First-principles data

| compound | symmetry | case | method | remark | result |
|---|---|---|---|---|---|
| bilayer of SnSSe (S-Sn-Se from the bottom) midway between AbC AbC and AbC BcA stacking | - | stacking order: bottom → top, anions: uppercase | HSE06-D3(BJ) on r2SCAN+rVV10 geometries | not checked against measurements; sensitive to the layer spacing, which this method didn't relax | relative stacking energy (AbC AbC taken as zero) 35.41 meV per unit cell |
| interstitial O atom close to the interface between Al2O3 and 4H-SiC(0001) | - | 0.4 Å into the amorphous Al2O3 from interface 2, the C face, (000-1), of 4H-SiC against Al2O3, bonded to 1 C + 2 Si at charge +2, bonded to 1 Al + 1 C at charge -2 | r2SCAN | one site in one model; shallow levels aren't counted; includes a wider rearrangement of the stack; involves a charge that breaks a bond of the interface's own | favored charge state with the Fermi energy at the 4H-SiC VBM 0.00 e; equilibrium charge state at E_F = E_C in 4H-SiC -2 e |
| Si3N4 | P31c | α-Si3N4-type structure, in tension along [10-10], other stresses relaxed | HSE06 on r2SCAN geometries | on a coarse k-mesh that may miss the band edges | band gap at the r2SCAN maximum stress 2.80 eV |
| amorphous indium-gallium oxide (3:1 In:Ga) | - | hydroxyl's O at interstitial H (charge -1; with two electrons trapped on metals) | r2SCAN ΔSCF | a learned potential made the glass; without the cell's charged background, about 0.2 eV higher per unit of positive charge; most sites may ionize in a larger cell; some sites aren't minima in HSE06; some sites include a lasting rearrangement of the glass; most sites are probably less stable than at charge +1 | O 1s XPS binding energy shift from the oxygen average of the defect-free film, mean of the 4 sites coordinated to 1 In and 1 Ga 0.72 eV |
| the aqueous conversion of [TaO(C2H4NO2)(OH)3]⁻ (distorted octahedral, singlet, ligand bound by 1 O on N and 1 carbonyl O, protonated at amide N) to [Ta(C2H4NO2)(OH)5]⁻ (pentagonal bipyramidal, singlet, ligand bound by 1 O on N and 1 carbonyl O, protonated at amide N) | - | balanced by liquid water; ligand, in any protonation state: acetohydroxamate | ωB97M-V/SMD//B3LYP-D4 with no outer waters | not checked against measurements | standard free energy change ΔG° at 25 °C 27.0 kJ/mol |
| diamond (C) | - | Sn_C-C_i pair, charge -2, Cs symmetry, local vibrational mode: the 4th highest of 6 found about its light atoms, mostly of atoms other than the defect's C | r2SCAN | the defect has a further local mode, which wasn't calculated | proportion of the vibrational mode's kinetic energy localised on one carbon atom 1.32 Å from the defect's carbon 0.46; fraction of the mode's kinetic energy on a nearby C atom (largest contribution among 3 such atoms) 0.15; modal KE fraction (nearby C, 2nd highest value of 3) 0.14; proportion of the vibrational mode's kinetic energy localised on one carbon atom 1.38 Å from the defect's carbon 0.05; modal KE fraction (nearby C, 3rd highest value of 3) 0.04 |
| gas-phase dissociative ionization e⁻ + MoOCl(OiPr) → MoCl(OiPr) + O⁺ + 2 e⁻ | - | - | CCSD(T)//ωB97X-D3(BJ) | not checked against measurements; some of this molecule's thresholds have a large triples correction | thermodynamic threshold energy at 0 K 20.37 eV |
| amorphous In-Ga oxide (In:Ga = 2:1) | - | O atom (bonded to 3 In; 3.42 Å from the defect) at an O vacancy holding one H (charge -1; as H on metal; the missing O was bonded to 2 In and 1 Ga; nearest metals Ga at 1.9 Å, In at 2.2 Å, In at 2.3 Å, In at 3.0 Å and In at 3.6 Å) | r2SCAN | not checked against measurements; a learned potential made the glass; it may ionize in a larger cell; metals trap two of the electrons, and in HSE06 such forms are almost never as stable as charge +1; includes a lasting rearrangement of the glass; without the cell's charged background, about 0.2 eV higher per unit of positive charge; with the core hole its sign may differ | O 1s binding energy shift without final-state effects, relative to the O average in the defect-free film -0.51 eV; O 1s BE shift (initial state only, same atom, defective minus pristine) 0.13 eV |
| amorphous gallium-zinc oxide (2:1 Ga:Zn) | - | Ga atom (bonded to 4 O at 1.81 to 1.90 Å) (the higher in coupling of 2 such), pristine structure from quench run 4 | LAK on r2SCAN geometries | such values missed their lab check; a learned potential made the glass | nuclear quadrupole coupling constant C_Q of ⁷¹Ga -12.3 MHz |
| sinoite (Si2N2O) | - | Co_Si center, charge 0, spin 5/2, about C1 symmetry, nucleus: N with 2 Si at 1.72 Å and 1 Co at 1.81 Å, 1.81 Å from the atom with the most spin | HSE06 | - | ¹⁴N Fermi contact hyperfine constant 8.42 MHz; dipolar hyperfine coupling T of ¹⁴N (A∥ = A_iso + 2T) -2.17 MHz; ¹⁴N quadrupole coupling constant e²qQ/h -0.31 MHz; asymmetry parameter of the electric-field-gradient (EFG) tensor 0.84; site spin magnetisation (Voronoi-cell integration) 0.451 electrons; s-projected spin magnetization within the atom's PAW sphere 0.019 electrons |
| monoclinic ZrO2 | P21/c | Mn on Zr's site, charge -1, spin 2, about C1 symmetry, nucleus: Zr with 7 O at 2.06 to 2.31 Å, 3.3 Å from the atom with the most spin | DD-PBE0 on HSE06 geometries | not checked against measurements | e²qQ/h (⁹¹Zr) -27.7 MHz |
| SiH4 adsorbed on Mo(321) with a precoverage of 3.6 N(CH3)2 nm⁻² | - | in-plane cell area 1.11 nm² | r2SCAN+rVV10//rev-vdW-DF2 | the same calculation in rev-vdW-DF2 missed its lab check on clean surfaces; an adsorbed state may be short-lived; only a state on top of the layer, and a chemisorbed one may have been missed; it may split as it lands | E_ads (negative if bound) -0.21 eV |
| zinc-blende SiGe | - | Ir_Si center, ordered alloy, total magnetic moment 1 μB for q = 0 and 0 μB for q = -1 | r2SCAN | the same atoms are lower as another defect; the spin is unsure; such values missed their lab check | ΔE_rel at q = 0, initial geometry q = -1 0.16 eV; Huang–Rhys factor on the q = 0 potential energy surface, starting from the q = -1 structure 15; 1D effective phonon energy ħΩ, charge 0, 0/-1 CCD 10 meV; ΔE_rel at q = -1, initial geometry q = 0 0.11 eV; Huang–Rhys factor on the q = -1 potential energy surface, starting from the q = 0 structure 9.3; 1D effective phonon energy ħΩ, charge -1, 0/-1 CCD 12 meV |
| Pca2₁ ZrO2 with 12.5% Sc on cation sites, compensated by vacancies on 3.12% of O sites | - | (001) film, 0% biaxial strain, one Zr28Sc4O62 SQS | r2SCAN+rVV10 | - | volume per cation site 33.80 Å^3; average polar anion displacement relative to the fluorite structure 0.215 Å; mean in-plane stress (tensile positive) 0.0 GPa |
| amorphous indium-zinc oxide (1:2 In:Zn) | - | O atom (bonded to 3 In and 1 Zn; 3.10 Å from the defect) at an O vacancy holding one H (charge -1; as H on metal; the missing O was bonded to 4 Zn; nearest metals Zn at 1.8 Å, Zn at 1.8 Å, Zn at 2.0 Å, Zn at 2.1 Å and Zn at 2.9 Å) | r2SCAN | not checked against measurements; a learned potential made the glass; it may ionize in a larger cell; metals trap two of the electrons, and in HSE06 such forms are almost never as stable as charge +1; without the cell's charged background, about 0.2 eV higher per unit of positive charge; with the core hole its sign may differ | O 1s binding energy shift without final-state effects, relative to the O average in the defect-free film 0.39 eV; O 1s BE shift (initial state only, same atom, defective minus pristine) 0.07 eV |
| monoclinic HfO2 | P21/c | C_O-Lu_Hf pair, charge +2, spin 1/2, on the O site with 3 Hf at a mean 2.08 Å, about C1 symmetry, nucleus: O with 1 C at 1.37 Å, 1 Hf at 2.13 Å and 1 Lu at 2.28 Å, 1.37 Å from the atom with the most spin | HSE06 | - | ¹⁷O Fermi contact term -14.2 MHz; A_dip(¹⁷O) (A∥ = A_iso + 2A_dip) -21.4 MHz; ¹⁷O quadrupole coupling constant -7.67 MHz; asymmetry parameter of the electric-field-gradient (EFG) tensor 0.50; site spin magnetisation (Voronoi-cell integration) 0.121 electrons; s-projected spin magnetization within the atom's PAW sphere 0.002 electrons |
| AbbA BccB bilayer of GaSe-type Ga2SSe with an Se/Se interface, atomic planes S-Ga-Ga-Se-Se-Ga-Ga-S from the bottom | - | stacking order: bottom → top, anions: uppercase | LDA | not checked against measurements | d_int (distance between the layers' facing atomic planes) 3.138 Å; electrostatic potential difference (vacuum above minus vacuum below) -28.7 mV; interlayer shear phonon frequency with the layers treated as rigid 14.5 cm⁻¹; interlayer breathing mode frequency in the rigid-layer approximation 26.8 cm⁻¹; avg. ESP at upper-layer atoms minus avg. ESP at lower-layer atoms -29.2 mV |
| α-cristobalite SiO2(101) with 4.9 single silanols per nm² | - | band of the rock of CH3 bonded to Si (the highest in wavenumber of 3 such; 3 modes per cell) at the reacting site before the step O-SiMe3* + AlCl3 → O-AlCl2* + SiMe3Cl (earlier: SiMe3(NMe2) binds at O-H and loses NMe2 as HNMe2), 1.6 nm² cell | rev-vdW-DF2 | not checked against measurements | IR band intensity per simulation cell (electric field along the surface normal) 15 km/mol |
| a Si vacancy near the interface of Si4O5N2 on Si(001) | - | 1.0 Å into the Si from interface 1 | HISS | one site in one model; one charge is only metastable; a nearby site is lower; a lower state of another sort isn't counted; the same calculation in HSE06 missed its lab check | 0/-1 trap level above the silicon valence band edge 1.56 eV; -1/-2 trap level above the silicon valence band edge 1.92 eV |
| zircon (ZrSiO4) | - | La_Zr-N_O pair, minimum-energy configuration at every charge state | DD-r2SCAN | the pair may not be bound; not checked against measurements | algebraically smallest eigenvalue of P_ij, the elastic dipole tensor, in the -2 charge state with E_F at the valence-band edge (positive if the crystal expands) 30.2 eV; P_2 (principal elastic dipole components ordered P_1 ≤ P_2 ≤ P_3, positive = expansive), q = -2, E_F = E_VBM 30.2 eV; most positive principal value of the elastic dipole tensor for charge state -2, Fermi level pinned at the VBM (positive for an expansive defect) 36.9 eV |
| amorphous multicomponent oxide with In, Ga and Zn cations in a mole ratio of 1:3:2 | - | Ga atom (bonded to 4 O; 3.17 Å from the defect) at an O vacancy holding one H (charge -1; as H on metal; the missing O was bonded to 2 Ga and 1 Zn; nearest metals Ga at 1.5 Å, Ga at 1.7 Å, Zn at 2.3 Å, Ga at 3.2 Å and Ga at 3.3 Å) | HSE06 on r2SCAN geometries | such values missed their lab check; a learned potential made the glass; metals trap two of the electrons, and in HSE06 such forms are almost never as stable as charge +1 | nuclear quadrupole coupling constant C_Q of ⁷¹Ga 18.9 MHz |
| reaction Mo(CH3NCH2)(N(CH3)2)* → Mo(N(CH3)2)* + CH3NCH2* on Si-terminated Mo5Si3(110) | - | - | harmonic transition-state theory on optB88-vdW//rev-vdW-DF2 | the same calculation in rev-vdW-DF2 missed its lab check on barriers | log10 of the forward rate coefficient in s⁻¹ at 200 °C 2.3; log10 of the forward rate coefficient in s⁻¹ at 300 °C 4.2; log10 of the forward rate coefficient in s⁻¹ at 400 °C 5.6; log10 k_b (s⁻¹ per site, unit coverages) at 300 °C 2.4 |
| GaMe3 adsorbed on fluorinated bixbyite Y2O3(111), with 9.3 F per nm² | - | coverage 0.52 per nm², intact | ωB97M-V//r2SCAN+rVV10 | not checked against measurements; one of several forms of this termination | adsorption energy E_ads (negative = exothermic) -1.49 eV |
| amorphous multicomponent oxide with In, Ga and Zn cations in a mole ratio of 2:1:1 | - | O atom (neighbours Ga at 1.80 Å (which has 4 O), Zn at 2.07 Å (5 O), In at 2.12 Å (5 O)), undefected host, quenched structure no. 6, broadening width 1 eV, energies corrected to reproduce the experimental peak in ZnO | LAK with a full core hole on r2SCAN geometries | such values missed their lab check; a learned potential made the glass | O K-edge XANES onset energy at σ = 0.25 Mb 531.73 eV; O K-edge XAS centroid (528–548 eV) 538.21 eV; 1st peak energy in O K-XANES (of 2 peaks) 534.3 eV; energy of the 2nd of 2 peaks in the O K-edge XANES 538.3 eV |
| zinc-blende ZnS | F-43m | C_Zn center | r2SCAN | - | shortest C–S bond length, q = 0 1.69 Å; C off-site displacement, q = 0 1.74 Å; shortest C–S bond length, q = -1 1.73 Å; C off-site displacement, q = -1 1.68 Å; shortest C–S bond length, q = -2 1.79 Å; C off-site displacement, q = -2 1.70 Å |
| alpha-Al2O3 | - | Mg_Al-Cu_i pair, charge +1, spin 1/2, about C1 symmetry, nucleus: O with 3 Al at 1.86 to 2.04 Å, 1 Cu at 1.95 Å and 1 Mg at 2.08 Å, 1.95 Å from the atom with the most spin | r2SCAN on HSE06 geometries | - | ¹⁷O quadrupole coupling constant -2.00 MHz; site spin magnetisation (Voronoi-cell integration) 0.084 electrons |
| gaseous BCl3(NCMe) | - | name: (acetonitrile)trichloroboron | binary-encounter-Bethe (BEB) theory on G0W0 levels//ωB97X-D3(BJ) | not checked against measurements | Maxwellian electron-impact ionization rate coefficient at T_e = 2 eV 4.6e-16 m³/s; Maxwellian electron-impact ionization rate coefficient at T_e = 3 eV 4e-15 m³/s; Maxwellian electron-impact ionization rate coefficient at T_e = 5 eV 2.6e-14 m³/s; Maxwellian electron-impact ionization rate coefficient at T_e = 10 eV 1.4e-13 m³/s |
| TiN | Fm-3m | C migration by the interstitial mechanism, at rest C takes a site of N and pushes that atom out, under 1 bar each of CH4 and H2, as if the solution stayed dilute and no compound formed | r2SCAN + harmonic transition-state theory | not checked against measurements; a lower path may have been missed | log10 permeability in atoms/(m·s) at 100 °C -87.2; log10 permeability in atoms/(m·s) at 400 °C -35.9; log10 permeability in atoms/(m·s) at 800 °C -11.9 |
| gas-phase ligand exchange PtH(MeCp)(CH3)2 + BH3 → PtH2(MeCp)(CH3) + BH2CH3 | - | - | ωB97X-D3(BJ) | - | molar activation entropy from infinitely separated reactants along the singlet reaction path at 1 bar and 298 K -146.8 J/(mol K); change in zero-point energy on going from the free reactants to the singlet transition state 8.8 kJ/mol |
| AlN(0001), with three F for every four top Al atoms, after replacing 4.0 N per nm² by 3 F each | - | 1.00 nm² cell | RPBE//r2SCAN+rVV10 | a rebuilt layer, which a real surface needn't reach; the polar slab has an unscreened field | vacuum level shift relative to the unmodified surface, referenced to the electrostatic potential deep in the slab 0.35 eV |
| rutile (TiO2) | - | Tc_Ti center, spin magnetic moments of 1 and 2 μB in charge states +2 and +1, respectively | HSE06 | depends on the cell's size | configuration coordinate displacement ΔQ for the +2/+1 transition 2.21 amu^½ Å; maximum ionic displacement between the +2 and +1 charge states 0.11 Å |
| borosilicate glass with an atomic ratio B:Si = 4:15 (modeled as Si30B8O72) | - | one triplet O2 molecule, most stable site in a single supercell, center 3.15 Å from the nearest unperturbed host atom, shortest guest–host distance d(O–O) = 3.18 Å, static | r2SCAN+rVV10 | the glass is a bond-switching model; the search can miss sites where the gas takes an electron or reacts | Bader charge q_mol of the molecule -0.01 e; retained fraction of the free molecule's spin moment, m/m_free 1; intramolecular bond distance 1.224 Å; largest single-atom displacement of the glass network 0.03 Å; strain energy stored in the glass 0.00 eV |